Calculated properties

According to r2SCAN+rVV10, R3m γ-InSe with 6.25% P_Se (P concentration 1.1×10²¹ cm⁻³) (bulk layered crystal, periodic array of neutral dopants, site beside 3 In (in its layer's lower half, along z), at the undoped r2SCAN+rVV10 lattice, a competing form, moved to the site beside 3 In (in its layer's upper half, along z), site symmetry 3m) (remark: not checked against measurements) has an energy referenced to the most stable defect geometry with local symmetry 3m of 0.01 eV, an average bond length around P of 2.506 Å and a P off-centering distance of 0.03 Å.